First-principles data

Formula & Case & Functional & Average length of the S–Cu bonds anchoring the molecules to the surface [Å] & Average length of the C–Cu bonds anchoring the molecules to the surface [Å] & Mean Q$_{Bader}$ of a molecule's largest adsorbed fragment [e] & Δμ per cell vs. the uninhibited surface (positive for positive end outward) [e Å] \\
\hline
clean Cu(111) surface & inhibitor layer of benzenethiol (bound by PhSH → C6H5S* + ½ H2), supercell area 1.48 nm², surface density 0.7 molecules per nm² & r2SCAN+rVV10 & 2.42 & 2.29 & -0.40 & 0.45 \\